Simulation summary

* Ga3AlP4 (P-43m, no. 215), substitutional F on the P site (FP), an ordered alloy: HSE06 (remark: a charge may not be stable) transition level above valence band (0/-2) 2.13 eV, transition level below conduction band (0/-2) 0.16 eV
* interstitial H near the interface of Si3N4 on the polar faces of GaN, 3.7 Å into the GaN from interface 1, the Ga face, (0001), of GaN against Si3N4, bonded to 1 N at charge +1, bonded to 2 Ga at charge -1, Fermi level at the VBM of GaN, against H2 molecules: HSE06 (remark: one site in one model; not checked against measurements) formation energy (charge +1) -0.77 eV
* tetragonal lead titanate, substitutional N on the O site (NO), on the 2c site with 2 Ti neighbours at a mean 1.97 Å: DD-RSH-CAM (remark: an unsure finite-size correction; this method missed its lab check) transition level above valence band (+5/+2) 0.76 eV, transition level below conduction band (+5/+2) 3.10 eV
* reaction HCl* → Cl* + H* on Si-terminated IrSi(011) (axes b < a < c) precovered with 8.9 Cl per nm², 1.57 nm² cell: harmonic transition-state theory on r2SCAN+rVV10//rev-vdW-DF2 (remark: the same calculation in rev-vdW-DF2 missed its lab check on clean surfaces' barriers) log10 of the forward rate constant in s⁻¹ (200 °C) 11.4, log10 of the forward rate constant in s⁻¹ (300 °C) 11.3, log10 of the forward rate constant in s⁻¹ (400 °C) 11.2, log10 of the backward rate constant in s⁻¹ (300 °C, per site at unit coverages) 4.7